{"formula": "BaAl2Ga2O7", "sg": "P63/m", "case": "at 1.5 GPa", "xc": "PBEsol", "hole mass (harmonic mean over directions) [m_e]": 2.205}
{"formula": "Y4C3", "sg": "I-43d", "xc": "PBEsol", "hole mass (harmonic mean over directions) [m_e]": 0.130}
{"formula": "AuC6F5", "sg": "Cmcm", "xc": "LDA", "remark": "doubtful", "hole mass (harmonic mean over directions) [m_e]": 0.677}
{"formula": "HfS3", "sg": "P21/m", "case": "+1.5% uniaxial strain along [100]", "xc": "GLLB-SC", "hole mass (harmonic mean over directions) [m_e]": 0.899}
{"formula": "C5H5ClIAs", "sg": "P21/m", "xc": "r²SCAN+D3(BJ)", "remark": "doubtful", "hole mass (harmonic mean over directions) [m_e]": 3.006}
{"formula": "Ba2HfSe4", "sg": "P21/m", "xc": "PBEsol", "hole mass (harmonic mean over directions) [m_e]": 1.145}
{"formula": "FePb2C6P6", "sg": "P-3", "xc": "HISS", "remark": "doubtful", "hole mass (harmonic mean over directions) [m_e]": 1.091}
{"formula": "Zn6S3Se2Te", "sg": "R3m", "xc": "PBEsol", "remark": "doubtful: the gap is so narrow that the bands may be inverted", "hole mass (harmonic mean over directions) [m_e]": 0.265}
{"formula": "LiSc2BiO6", "sg": "R3", "case": "-1.5% biaxial strain in the (0001) plane", "xc": "PBEsol", "remark": "doubtful", "hole mass (harmonic mean over directions) [m_e]": 1.849}
{"formula": "PbZn3SSe3", "sg": "P3m1", "case": "on the lattice of PbCd3SSe3", "xc": "r2SCAN", "hole mass (harmonic mean over directions) [m_e]": 0.852}
{"formula": "BaCu2O2", "sg": "I41/amd", "xc": "r2SCAN", "hole mass (harmonic mean over directions) [m_e]": 0.960}
{"formula": "YbAsO4", "sg": "I41/amd", "case": "+3% uniaxial strain along [001], other dimensions held", "xc": "HSE06", "remark": "doubtful", "hole mass (harmonic mean over directions) [m_e]": 2.664}